Calculated properties

When C on O's site in a stack of monoclinic HfO$_2$(010) between TiN(001) electrodes with 7.5 more O per nm² (1.0 Å from the electrode's outer plane at interface 1, at a site bonded to 1 Hf + 1 Ti, 9.4×10¹³ per cm²) is calculated with GGA-PBEsol (remark: one site in one model; the defect moves or rebonds away from this site; only its sign was checked against measurements), the shift in electron barrier height (positive if the EWF increases) is -0.13 eV.

When the gas-phase dissociation HNiPr2 → CH3CHNHCH(CH3)2 + CH3 (parent molecule: diisopropylamine) is calculated with B2GP-PLYP-D3(BJ)//ωB97X-D3(BJ) (remark: not checked against measurements), the bond dissociation energy (BDE) at 0 K is 3.30 eV.

We ran r²SCAN ΔSCF on a-In–Ga–Zn–O with cation ratio In:Ga:Zn = 5:1:6 (defect-free, quenched sample 2) (remark: such values missed their lab check; a learned potential made the glass) and found that its shift in mean XPS binding energy difference (O 1s − In 3d), referenced to crystalline In$_2$O$_3$ is -0.05 eV, its avg. O 1s − Ga 2p BE separation shift (sample minus β-Ga$_2$O$_3$ crystal) is -0.27 eV and its shift in mean XPS binding energy difference (O 1s − Zn 2p), referenced to crystalline ZnO is -0.49 eV.

When the band of the Ge-H stretch of GeH bonded to three Ge (one mode per cell) at the reacting site before the step AsH3(g) + H* → AsH2* + H2(g) (at a surface Ge atom) on (111)-oriented Ge with H surface termination (1.2 nm² cell) is calculated with rev-vdW-DF2, the wave number (harmonic) is 1950 cm⁻¹.

When the CuAl (001) surface (space group No. 12) (outer planes as cut: Cu/Cu/Al/Al at depths of 0.0/0.1/1.3/1.5 Å, axes: 12.1 × 4.1 × 6.9 Å) is calculated with r²SCAN+rVV10//rev-vdW-DF2 (remark: not checked against measurements), the surface energy γ (at mid-range chemical potentials) is 1.99 J/m^2.

When the 8-formula-unit anatase TiO$_2$ cell containing 4 Ga_Ti and 2 oxygen vacancies (V_O) (lowest arrangement found, stress-free, space group P1, the ideal anatase cell's axes a ≤ b, single domain at 0 K and fixed strain) is calculated with GGA-PBEsol (remark: the same calculation in r2SCAN+rVV10 missed its lab check; the anatase cell is probably only metastable; the anatase cell is partly reconstructed), the lowest principal static dielectric constant is 13.6, the median eigenvalue of the static permittivity tensor ε$_s$ is 19.6 and the largest principal static dielectric constant is 24.0.

When Hf$_2$Ag (space group No. 139) is calculated with RPBE + Boltzmann transport with electron-phonon scattering (remark: the same calculation in r2SCAN missed its lab check), the phonon-limited electrical resistivity along a at 295 K is 20.7 micro-ohm cm, the ρ$_c$(295 K), phonon-limited is 19.5 micro-ohm cm, the 295 K lattice-scattering resistivity ρ$_{ph}$ (harmonic mean over the three principal axes) is 20.3 micro-ohm cm and the electron mean free path λ at 295 K, from the ρλ product and the phonon-limited resistivity is 10.2 nm.

We ran r²SCAN+rVV10 on a surface Zr atom (bonded to 6 O, and to Cl of the adsorbate; 1.2 Å below the adsorbate-free surface's top heavy atom; one of 4 alike) beside the adsorbed product of the step HfCl4 → HfCl3* + Cl* on pristine ($\bar{1}$11) facet of m-ZrO$_2$ (coverage 0.75 per nm²) (remark: the product may have lower forms) and found that its d$_{min}$(Zr–O) is 2.00 Å, its longest Zr–O bond length is 2.52 Å and its Zr–Cl(ads) bond length is 2.73 Å.

When the band of the bend of SiH bonded to three Si (2 modes per cell) at the reacting site after the step SiH3CH3(g) → SiH2CH3* + H* (at neighbouring atoms of two dimers in one row (bare Si and bare Ge)) on clean Si(001)-(2×1) surface (2.4 nm² cell) is calculated with rev-vdW-DF2 (remark: not checked against measurements; the product may have lower forms), the infrared band strength per cell for out-of-plane polarisation is 0.1 km/mol.

When the gas-phase dissociative electron attachment e⁻ + Ir(thd) → Ir + thd⁻ (thd: 2,2,6,6-tetramethyl-3,5-heptanedionato) is calculated with ωB97M-V//ωB97X-D3(BJ) (remark: not checked against measurements; includes a large, rough spin-orbit shift), the 0 K thermochemical threshold energy is 0.39 eV.

We ran LDA on r²SCAN+rVV10 geometries on an unsupported (112) nanosheet comprising 8 cationic layers of t-HfO$_2$ (P42/nmc) (indexed on a 3.6 × 3.6 × 5.2 Å cell, with 1 HF taken up on each face per 36 Å² cell) (remark: not checked against measurements; it may have no barrier to the lower form; only metastable) and found that its surface energy γ (mean of both faces, relative to the crystal and free HF at 0 K) is 0.58 J/m^2, its E − E$_{ref}$ (ref.: bulk monoclinic P21/c with isolated HF at 0 K) is 278.3 meV per cation and its integral adsorption energy per HF, starting from the uncovered film (negative for exothermic uptake) is -3.031 eV.

We ran r²SCAN+rVV10 on Hf$_{0.5}$Zr$_{0.5}$O$_2$ in the monoclinic P21/c phase (clamped to the polar phase's (111) plane at 0% biaxial strain, in its own lowest orientation, one quasi-random Hf16Zr16O64 cell) (remark: not checked against measurements; the monoclinic phase is strongly distorted) and found that its ΔE vs. polar Pca21 film is 47.4 meV per formula unit.

When the reaction Co(iPr-dad)* → Co* + iPr-dad* on Co/Si-terminated CoSi(100) (iPr-dad: 1,4-diisopropyl-1,4-diazabutadiene) is calculated with harmonic transition-state theory on r²SCAN+rVV10//rev-vdW-DF2 (remark: the same calculation in rev-vdW-DF2 missed its lab check on barriers; the energy of spin polarization is rev-vdW-DF2's; the barrier may be too low, as DFT didn't follow the whole path; a much lower path may exist; the slab's lower magnetic state isn't used), the log10 of the forward rate constant in s⁻¹ at 200 °C is -8.2, the log10 of the forward rate constant in s⁻¹ at 300 °C is -4.4, the log10 of the forward rate constant in s⁻¹ at 400 °C is -1.8 and the log10 of the reverse rate coefficient in s⁻¹ per surface site at 300 °C, for unit coverages of the reacting species is 2.0.

We ran r²SCAN+rVV10 on the etch step *Al + *NH2 + HF(g) → *Al-F + NH3(g) (HF turning NH2 into NH3) on AlN(0001) (top-layer Al sites: 75% Al-NH$_2$, 25% Al-NH$_3$) (1.00 nm² cell) (remark: not checked against measurements; a higher saddle may lie on the way; the polar slab has an unscreened field; the saddle covers only a later part of the step) and found that its activation energy relative to the start of the reaction path is 1.61 eV and its ΔE‡ measured from the separated reactants is 0.71 eV.

When the Al–As complex (Al$_{\mathrm{Si}}$–As$_{\mathrm{Si}}$) in low quartz (SiO$_2$) (charge 0, C1 symmetry, local vibrational mode: the only one, mostly of atoms other than the defect's Al, in a phonon gap) is calculated with HSE06 at r²SCAN's lattice (remark: its lab check passed, but had no case like this), the wave number within the harmonic approximation is 1004 cm⁻¹.

We ran transition-state theory on ωB97M(2)//PBE0-D3(BJ) on the gas-phase reaction CrO2Cl2 + NH3 → CrO2Cl(NH2) + HCl (remark: not checked against measurements; the barrier from the reactants' complex may be much higher) and found that its log10 of the pseudo-first-order rate constant in s⁻¹ at 100 Pa of co-reactant and 200 °C is -6.0, its log10 of the pseudo-first-order rate constant in s⁻¹ at 100 Pa of co-reactant and 300 °C is -4.5 and its log10 of the pseudo-first-order rate constant in s⁻¹ at 100 Pa of co-reactant and 400 °C is -3.4.

We ran RPBE + transition-state theory with r²SCAN vibrations on Ni vacancy in Ni2Si (space group Pnma) (remark: the same calculation in r2SCAN missed its lab check on diffusion in compounds) and found that its log10 D$_d$ ∥ b (defect diffusivity in cm²/s, T = 300 °C) is -9.4.

We ran transition-state theory on r²SCAN+rVV10 on the reaction Si-O + H2O → Si-OH + H-O of one molecule with one Si-O bond in vitreous CaMgSi$_2$O$_6$ (at one 1.91 Å bond picked for a low product, with the attacked Si bonded to 5 O, and the leaving O to 2 Si and 1 Mg at angles of 93° and 138° to the bond) (remark: not checked against measurements; a learned potential made the glass; other bonds change too; may be several orders of magnitude too high; the search is unsure in glasses with a metal; the highest of 2 saddles; no tunnelling or back reaction) and found that its common logarithm of the rate per bond in s⁻¹ at sorption equilibrium with 1 bar of gas at 25 °C is -2.7.

We ran rev-vdW-DF2//r²SCAN+rVV10 on tricarbonyl(trimethylenemethane)ruthenium adsorbed on F/TiN(111) (1 ML, adsorbed at the next-layer N sites) (0.93 nm² cell) (remark: not checked against measurements) and found that its energy of molecular adsorption, with negative values meaning bound is -0.31 eV.

We ran RPBE//r²SCAN+rVV10 on the reaction Co(acac)2* + 2 H* (on O) → Co vacancy holding 2 H + Co(acac)2(g) at a top Co atom (originally bonded to 5 O) on CoO (100) surface, no adsorbates (1.42 nm² cell) (remark: not checked against measurements; a structure isn't fully relaxed; another spin state is close in energy) and found that its E$_{des}$ of the etch product is -0.99 eV.

When Mo(CO)6 adsorbed on a full inhibitor layer of butylamine (bound by BuNH2 → C4H11N*; 1.7 per nm²) on amorphous Si$_3$N$_4$ surface with 4.3 NH$_2$ nm⁻² and 4.3 NH nm⁻² (1.16 nm² cell, gas at 10 Pa) is calculated with transition-state theory on ωB97M-V//r²SCAN+rVV10 (remark: not checked against measurements; one patch of a glass that a learned potential made; the slab has a lower form; with estimated vibrations), the log10 of the equilibrium fractional coverage by the intact molecule at 250 °C, ignoring reactions is -7.0.

We ran RPBE on a single Cu adatom at an A-type step on Cu(111) with W in every other edge site (remark: the same calculation in r2SCAN+rVV10 missed its lab check on barriers; the slab's magnetism may be an artefact; the added element's arrangement is assumed) and found that its activation energy for adatom hopping on the upper terrace is 0.076 eV, its diffusion barrier for hopping along the lower step edge is 0.412 eV, its step-edge crossing barrier for a downward hop, referenced to the adatom at the upper edge is 0.204 eV, its Ehrlich–Schwoebel barrier for hopping (step-descent saddle energy minus terrace saddle energy) is -0.258 eV, its energy barrier for an adatom at the upper step edge to descend by exchange with a step-edge atom is 0.205 eV and its E$_{ES}$ (exchange), descent saddle relative to terrace saddle is -0.257 eV.

We ran optB88-vdW//rev-vdW-DF2 on SiH$_3$SiH$_2$ coadsorbed with a pre-existing acetylacetonate adlayer (1.9 acac per nm²) on a Ni/Si-terminated NiSi(111) slab (1.54 nm² cell, acac: acetylacetonate) (remark: the same calculation in rev-vdW-DF2 missed its lab check on clean surfaces; the clean surface's cell may differ in width) and found that its weakening of adsorption relative to the clean surface (positive if weaker) is 0.18 eV.

When an N atom (bonded to C and N, and to Ru of the surface) of intact adsorbed 1,2,4-triazole on bare Ru(0001) (coverage 0.99 per nm²) is calculated with r²SCAN on r²SCAN+rVV10 geometries, the Bader atomic charge q(N) in the electronic ground state is -0.76 e, the Bader charge on N in the core-hole state, including the charge of the hole is -0.81 e and the Bader electrons gained by the adsorbate upon core-hole creation (overestimates the charge transfer) is 0.82.

We ran ωB97M-V/C-PCM//B3LYP-D4 on the oxidation of GeH(SiH$_3$)$_2$–SiH$_3$ (SiGe model cluster) at the Ge–Si bond by CH3COOOH(aq) (3 further explicit waters, etchant at 1 mol/L, one-step oxidation) (remark: this method missed its lab check; ωB97M-V's barriers for Ge and SiGe are far above those from measured etch rates) and found that its overall free-energy barrier ΔG‡ (25 °C, largest climb from the reactants or any earlier minimum) is 130.8 kJ/mol and its log10 of the per-bond transition state theory rate in s⁻¹ at 25 °C in 1 M etchant is -10.1.

We ran RPBE on rescaled r²SCAN geometries on a freestanding 0.73 nm (11$\bar{2}$0) film of WC (space group No. 187) (5 atomic layers, 300 K, current along [1-100]) (remark: not checked against measurements; functionals differ widely on its moments) and found that its ballistic-limit G/W is 2.92 G₀/nm, its ballistic electrical conductance divided by cross-section area is 0.308 ×10¹⁵ S/m², its ballistic conductance per unit area relative to bulk is 1.12 and its electrical conductivity normalized to the bulk value for the same constant relaxation time is 0.640.

We ran LAK on r²SCAN geometries on Ge-doped 3C-SiC (F-43m, 7.6×10²⁰ cm⁻³, 1.56% of C sites substituted) (periodic array of neutral dopants, at the undoped r2SCAN lattice, no spin-orbit coupling) (remark: not checked against measurements) and found that its change in energy on doping of the lowest level arising from the conduction band edge splitting is -0.131 eV, its unfolding weight of the lowest-energy CBM sublevel is 33 %, its dopant-induced shift of the second-lowest CBM sublevel is 0.029 eV and its spectral weight of the first excited sublevel of the split conduction band minimum (CBM) is 66 %.

We ran rev-vdW-DF2 on a 2-atom Rh cluster on bare bixbyite In2O3(111) (lowest form found, including any reaction with the surface) (remark: the same calculation in r2SCAN+rVV10 missed its lab check; it reacts with the surface, and a lower structure may well be missing) and found that its E$_b$ = [n E$_{adatom}$/slab − E$_{cluster}$/slab − (n − 1) E$_{slab}$]/n is 0.79 eV, its energy per atom relative to the bulk metal is 2.08 eV and its E$_{bind}$ per atom, free-atom reference (positive = stable) is 4.03 eV.

We ran r²SCAN on the Al-rich (1 0 0) antiphase boundary with displacement vector 1/2[1 $\bar{1}$ 1] in CsCl-type RuAl and found that its distance from the center of the largest interstitial hole to the nearest nucleus is 1.71 Å.

When an O atom (neighbours In at 2.19 Å (which has 4 O), In at 2.20 Å (5 O), In at 2.21 Å (6 O), In at 2.24 Å (5 O); 2.76 Å from the defect) at an O vacancy (charge 0; the missing O was bonded to 2 In and 1 Ga; nearest metals Ga at 1.7 Å, In at 1.9 Å, In at 2.0 Å, Ga at 3.7 Å and In at 3.7 Å) in amorphous InGaO_x (In/Ga = 1/1) (1 eV broadening, energy scale calibrated to ZnO's measured peak) is calculated with LAK with a full core hole on r²SCAN geometries (remark: such values missed their lab check; a learned potential made the glass; the structure isn't a minimum in HSE06), the O K-edge absorption threshold (taken at a cross-section of 0.25 Mb) is 531.03 eV, the spectral centroid E$_c$ of the oxygen K-edge absorption in the range 528 to 548 eV is 538.17 eV, the photon energy of the 1st of 3 absorption maxima at the oxygen K edge is 532.2 eV, the energy of the 2nd of 3 peaks in the O K-edge XANES is 535.8 eV and the energy of the 3rd of 3 absorption maxima at the oxygen K edge is 539.3 eV.

We ran DD-PBE0 on a-InGaZnO$_4$ with interstitial F (at a site where it rests at charge -1 as a fluoride ion, with F bonded to Zn at 2.02 Å, Zn at 2.06 Å, In at 2.31 Å, Fermi level at the conduction band minimum, against ½F2) (remark: a learned potential made the glass; not checked against measurements; one site in one model) and found that its formation energy in charge state -1 is -3.47 eV.

When the gas-phase dissociative ionization e⁻ + SiF3(SMe) → SiF3⁺ + SMe + 2 e⁻ is calculated with r²SCAN-D4//ωB97X-D3(BJ) (remark: not checked against measurements), the 0 K thermochemical threshold energy is 13.06 eV.